Within PBE0@PBE, V(Ge)⁰ in cubic trigermanium tetranitride [I4̄3d] (28 atoms per supercell) (remark: doubtful) is found to have a calculated widest gap near the Fermi level of 1.887 eV.